Simulation summary

[HSE06] tetragonal ordered SnS0.4Se0.2Te0.4 [#107]: computed smallest direct gap = 0.546 eV, median energy of the optical transitions = 1.629 eV
[M06-SX] hexagonal MoSi2, +1.6% (10-10) biaxial strain, out-of-plane dimension fixed: computed smallest direct gap = 1.352 eV
[rVV10] monoclinic C10H6Al2F4N4 [#12]: computed smallest direct gap = 3.493 eV
[HSE06+D3(BJ)] rhombohedral MgS3Sn [#148]: computed smallest direct gap = 2.583 eV